Calculated properties

## Pt$_2$Pd$_2$Se$_4$TeS$_3$, freestanding sheet
DFT-r2SCAN results
average nearest-neighbour interatomic distance: 2.326 angstrom
out-of-plane distance between the outermost atoms: 1.886 angstrom
lattice parameter along the a axis: 8.041 angstrom
b-axis length: 8.084 angstrom
mean nearest-neighbour (NN) distance of sulfur for a coordination number of 3: 2.308 angstrom
mean nearest-neighbour (NN) distance of tellurium for a coordination number of 3: 2.569 angstrom

## (1 0 0)-oriented ordered Sc$_{0.6}$Al$_{0.4}$N surface in C2/m, 17.7 Å thick film
DFT-PBEsol results
average nearest-neighbour interatomic distance: 2.032 angstrom
film thickness measured between the outermost atomic centers: 16.55 angstrom
smallest interatomic separation: 1.813 angstrom

## (11-20)-oriented high-pressure rhombohedral KO$_3$Cl surface, 11.4 Å thick film
DFT-r2SCAN results
average nearest-neighbour interatomic distance: 1.751 angstrom
film thickness measured between the outermost atomic centers: 10.37 angstrom
smallest interatomic separation: 1.489 angstrom

## PdNiGe$_2$ (palladium nickel germanide) in P2$_1$/m, (0 1 0) slab, 7.1 Å thick film
DFT-PBE results
average nearest-neighbour interatomic distance: 2.385 angstrom
film thickness measured between the outermost atomic centers: 5.338 angstrom
smallest interatomic separation: 2.314 angstrom

## NbMo2 in P-3m1, (0001) surface, 11.2 Å film
DFT-PBE results
average nearest-neighbour interatomic distance: 2.650 angstrom
film thickness measured between the outermost atomic centers: 9.683 angstrom
smallest interatomic separation: 2.483 angstrom

## (10-10)-oriented wurtzite BN surface, 8.8 Å thick film
DFT-PBEsol results
average nearest-neighbour interatomic distance: 1.496 angstrom
film thickness measured between the outermost atomic centers: 7.217 angstrom
smallest interatomic separation: 1.390 angstrom

## intermetallic Pb$_3$Sn, (0001) thin film, approximately 11 Å thick, with Cu on the outermost Pb sites
DFT-PBEsol results
average nearest-neighbour interatomic distance: 2.683 angstrom
out-of-plane distance between the outermost atoms: 7.901 angstrom
separation between a replacement atom and the closest atom in the rest of the thin film: 2.598 angstrom

## ScAuGe (scandium gold germanide) in F-43m, (1 1 0) slab, 8.9 Å thick film
DFT-PBE results
average nearest-neighbour interatomic distance: 2.684 angstrom
film thickness measured between the outermost atomic centers: 6.989 angstrom
smallest interatomic separation: 2.639 angstrom